Within GGA-PBEsol, BaKSb (P6₃/mmc, No. 194) (remark: doubtful: the gap is so narrow that the bands may be inverted) is found to have a hole effective mass m_h* harmonically averaged over directions of 0.155 m0. CaHfO₆Sc₂ (R3̄, No. 148) was studied in r²SCAN (remark: doubtful), where its hole effective mass m_h* harmonically averaged over directions equals 1.193 m0. Within r²SCAN, S₂Se₂TeZn₅ (Imm2, No. 44) is found to have a hole effective mass m_h* harmonically averaged over directions of 0.365 m0, a Voigt–Reuss–Hill shear modulus of 30.99 GPa, a VRH Young's modulus of 80.37 GPa, a maximum zone-centre vibrational frequency of the computational cell of 319.2 cm⁻¹, an energy of mixing ΔE_mix (reference states: Zn₅Se₄Te and Zn₅S₄Te, both in space group Imm2) of 4.201 meV per atom and a Poisson's ratio ν_H in the Hill approximation of 0.297. AsO₄Rb₂Tl (Imm2, No. 44) was studied in r2SCAN+D3(BJ)-ATM (remark: doubtful), where its hole effective mass m_h* harmonically averaged over directions equals 1.435 m0. Within GGA-PBEsol, AlMgNbO₆Sr (F4̄3m, No. 216) (remark: doubtful) is found to have a hole effective mass m_h* harmonically averaged over directions of 1.254 m0. Within r²SCAN, Lu₂MgO₄ (Fd3̄m, No. 227) is found to have a hole effective mass m_h* harmonically averaged over directions of 1.214 m0. Cd4ZnSeTe4 (I-4m2) was studied in r²SCAN, where its hole effective mass m_h* harmonically averaged over directions equals 0.221 m0. Within GGA-PBEsol, AlAs₂Ga₃Sb₂ (C2, No. 5) is found to have a hole effective mass m_h* harmonically averaged over directions of 0.081 m0, a Voigt–Reuss–Hill shear modulus of 35.71 GPa, a VRH Young's modulus of 89.46 GPa, a maximum zone-centre vibrational frequency of the computational cell of 343.1 cm⁻¹, an energy of mixing ΔE_mix (reference states: Al₂AsSb and Ga₂AsSb, both in space group I4̄2d) of 3.067 meV per atom and a Poisson's ratio ν_H in the Hill approximation of 0.253. Within HSE, F₂LiRb (Cmcm, No. 63) (remark: doubtful) is found to have a hole effective mass m_h* harmonically averaged over directions of 3.615 m0. Within TASK, Ag₂Ba₂S₄SeTeY₂ (Amm2, No. 38) (remark: doubtful) is found to have a hole effective mass m_h* harmonically averaged over directions of 0.682 m0. Within rVV10, La2AlSbTe6 (Cm) is found to have a hole effective mass m_h* harmonically averaged over directions of 0.493 m0. Within SG4, CdF₁₀HgIn₂ (P1̄, No. 2) (remark: doubtful) is found to have a hole effective mass m_h* harmonically averaged over directions of 5.221 m0. Within r²SCAN, CdPbSe₄Sn₂ (C2/m, No. 12) is found to have a hole effective mass m_h* harmonically averaged over directions of 0.182 m0. TiSiO4 (Cmmm) was studied in LDA, where its hole effective mass m_h* harmonically averaged over directions equals 1.740 m0. Ge₂HfO₈Zr (Cm, No. 8) was studied in r²SCAN, where its hole effective mass m_h* harmonically averaged over directions equals 3.665 m0. Within r²SCAN, AuCs₂H₅ (I4mm, No. 107) is found to have a hole effective mass m_h* harmonically averaged over directions of 1.468 m0. Within OFR2, As₂BrCClSr₂ (Cm, No. 8) is found to have a hole effective mass m_h* harmonically averaged over directions of 0.712 m0. Within r²SCAN, Al₂Na₂P₂S (C2/m, No. 12) (remark: doubtful) is found to have a hole effective mass m_h* harmonically averaged over directions of 0.500 m0. Within GGA-PBEsol, Ba3SrBi2O (Immm) is found to have a hole effective mass m_h* harmonically averaged over directions of 0.144 m0, a Voigt–Reuss–Hill shear modulus of 22.19 GPa, a VRH Young's modulus of 55.65 GPa, a maximum zone-centre vibrational frequency of the computational cell of 244.6 cm⁻¹, a Poisson's ratio ν_H in the Hill approximation of 0.254 and a speed of sound (longitudinal, polycrystalline) of 3.241 km/s. calcium disulfide (I4/mcm, No. 140) was studied in rSCAN, where its hole effective mass m_h* harmonically averaged over directions equals 0.467 m0. KLu₂O₆Ta (C2/m, No. 12) was studied in r2SCAN+D3(BJ) (remark: doubtful), where its hole effective mass m_h* harmonically averaged over directions equals 2.026 m0. Within GGA-PBEsol, AsGa₄InP₄ (R3m, No. 160) is found to have a hole effective mass m_h* harmonically averaged over directions of 0.191 m0, a Voigt–Reuss–Hill shear modulus of 45.12 GPa, a VRH Young's modulus of 113.2 GPa, a stiffness matrix element C11 of 143.3 GPa and a stiffness matrix element C12 of 45.75 GPa. B₂Cs₂O₆Zr (R3̄m, No. 166) was studied in TASK (remark: doubtful), where its hole effective mass m_h* harmonically averaged over directions equals 1.862 m0. MgPRb (P4/nmm, No. 129) was studied in BLYP (remark: doubtful), where its hole effective mass m_h* harmonically averaged over directions equals 0.775 m0. Within HSE12, BaCl₂I₂Sr (R3m, No. 160) is found to have a hole effective mass m_h* harmonically averaged over directions of 1.073 m0 and a maximum zone-centre vibrational frequency of the computational cell of 149.5 cm⁻¹. CsRbS₄Y₂ (P6̄m2, No. 187) was studied in PBEsol+SOC, where its hole effective mass m_h* harmonically averaged over directions equals 0.798 m0, its Voigt–Reuss–Hill shear modulus equals 27.55 GPa, its VRH Young's modulus equals 68.87 GPa, its stiffness matrix element C11 equals 83.47 GPa and its stiffness matrix element C12 equals 28.12 GPa. Within r2SCAN+D3(BJ)-ATM, Ca₃O₄Zn (Cmmm, No. 65) (remark: doubtful) is found to have a hole effective mass m_h* harmonically averaged over directions of 1.212 m0. AgBa₂Br₆K (R3, No. 146) was studied in GGA-PBEsol (remark: doubtful), where its hole effective mass m_h* harmonically averaged over directions equals 4.331 m0. BeS₂Se₂Zn₃ (Cmm2, No. 35) was studied in GLLB-SC, where its hole effective mass m_h* harmonically averaged over directions equals 0.451 m0. calcium zirconate (R3̄c, No. 167) was studied in GGA-PBEsol, where its hole effective mass m_h* harmonically averaged over directions equals 0.740 m0. Ga₂SSe₂ (Cm, No. 8) was studied in LDA, where its hole effective mass m_h* harmonically averaged over directions equals 0.798 m0. Pt₂Si₂TiZr (P4̄m2, No. 115) was studied in LAK, where its hole effective mass m_h* harmonically averaged over directions equals 0.549 m0.